First-principles data

Tl2TeCl4IBr (I4) by HSE06 -> ρ 4.781 g/cm^3, ⟨d_NN⟩ 2.786 angstrom, lattice parameter along the a axis 7.446 angstrom, lattice parameter c 11.09 angstrom, average I nearest-neighbor distance 2.922 angstrom, average Br nearest-neighbor distance 2.723 angstrom
Ru₂CaC₂ (100) surface (I4/mmm, tetragonal), 5.7 Å thick layer by HSE06 -> density of states N(E) averaged over approximately E_F ± 0.2 eV 0.409 states/eV per atom
PdTl₂ClBr₃ (Amm2, orthorhombic), neutral vacant Br site (site 2 of 2), 28 atoms per supercell by DD-PBE0 -> computed E_gap (HOMO-LUMO) 2.364 eV, total spin magnetic moment of the cell 1 Bohr magnetons, highest spin magnetic moment among all atomic sites 0.706 Bohr magnetons
Sn₂Pb₅S₅Se₂ (Cm, monoclinic), substitutional Al impurity at the Pb site (site 1 of 5), substituted fraction x = 1/15 by r2SCAN -> lattice parameter along the a axis 7.336 angstrom, unit cell dimension b 4.229 angstrom, lattice parameter c 24.05 angstrom, average bond length at the dopant site (6 nearest neighbors) 2.583 angstrom, volumetric strain based on volume per atom -1.171 %